Computed values

Y5BiSe4 (C2/m) by r²SCAN+rVV10 => volume 25.1 Å³/atom